crystal; symmetry; system; functional; remark; E_f [eV]
W2B; I4/mcm; neutral W vacancy, 24-atom cell, W-rich; vdW-DF-cx; doubtful: it includes the strain energy of another functional's geometry; 2.80
ordered PbS₀.₆Se₀.₄; C2/m, no. 12; neutral point defect Va_Pb (site 3 of 3), 30-atom cell, from the pure elements; SCAN; doubtful: it includes the strain energy of another functional's geometry; 2.50
ordered In₀.₂₅Ga₀.₇₅As; Amm2, no. 38; neutral point defect Va_As (next to 4 Ga), 32-atom cell, from the pure elements; PBE; -; 3.11
ordered Ta₀.₅Nb₀.₅N; P-6m2, no. 187; neutral point defect Va_N, 36-atom cell, from the pure elements; r2SCAN; doubtful: it includes the strain energy of another functional's geometry; 5.07
epsilon-Ni₃N; -; neutral point defect Nᵢ, 24-atom cell, Ni-rich; PBEsol; -; 1.80
SnLi₂N₂; P-3m1, no. 164; neutral point defect Va_Li, 45-atom cell, from the pure elements; PBEsol; -; 2.35
Ga2BAs3; P3m1; neutral B vacancy, 24-atom cell, from the pure elements; rSCAN; doubtful: it includes the strain energy of another functional's geometry; 0.73
LaYP2O8; I-4m2; neutral P vacancy (site 2 of 2), 36-atom cell, from the pure elements; MACE-MPA-0 (machine-learned potential); doubtful; 15.81
Al₉NbTa₂; C2/m, no. 12; neutral point defect Va_Al (site 2 of 4), 24-atom cell, from the pure elements; LDA; -; 2.78
InGaN2; R3m; neutral In interstitial, 28-atom cell, from the pure elements; PBE; -; 5.96
ordered Hf₀.₂₅Ti₀.₇₅O₂; Pm, no. 6; neutral point defect Va_O (site 5 of 8), 24-atom cell, from the pure elements; SevenNet-0 (machine-learned potential); -; 6.40
HfTi₂CN₂; I4/mmm, no. 139; neutral point defect Ti_Hf, 30-atom cell, from the pure elements; PBEsol; -; -0.31